Calculated properties

C3H5LiO2 in P21/c by r²SCAN+rVV10 → highest phonon frequency 3113 cm-1, mean phonon frequency 1099 cm-1, Debye temperature of the mean phonon frequency 2108 K, widest phonon gap 1357 cm-1, zero point energy 204.4 meV/atom, isochoric specific heat at 298 K 1.40 J/(g K)
YMn2O5 in Pbam by r²SCAN+U and HSE06 → static permittivity 13.5